First-principles data

Compound & Space group & Case & Theory & Remark & Result \\
\hline
AlB5P5As & Pm & +2% uniaxial strain along [010], other dimensions held & r2SCAN meta-GGA & without LO-TO splitting & highest-frequency Γ mode without LO–TO splitting 757 cm-1 \\
NbRu7 & Cmm2 & - & r²SCAN+SOC & - & average DOS within approximately ±0.2 eV of the Fermi level 0.852 states/eV per atom \\
Mg4ZnCdS6 & C2/m & - & WC & - & formation energy per atom -1.25 eV/atom \\
ScPd5As & P4/mmm & - & r2SCAN meta-GGA & - & average DOS within approximately ±0.2 eV of the Fermi level 0.233 states/eV per atom \\
ordered In0.8Al0.2Sb0.2P0.8 & Imm2 & - & HSE06 hybrid DFT & doubtful: it includes the strain energy of another functional's geometry & formation energy per atom -0.34 eV/atom \\
Ag2Cu3Al2 & C2/m & - & r²SCAN+rVV10 & - & average DOS within approximately ±0.4 eV of the Fermi level 0.243 states/eV per atom \\
ZnIn2Te2Se2 & C2 & - & DFT (PBEsol) & - & average volume per atom 29.8 Å3/atom \\
AgMg2AlS4 & I-42m & - & DFT (PBEsol) & doubtful & average κL at 300 K 3.632 W/mK; lattice contribution to the thermal conductivity normal to the c axis at 300 K 3.590 W/mK; average κL at 300 K (isotopically pure) 3.660 W/mK \\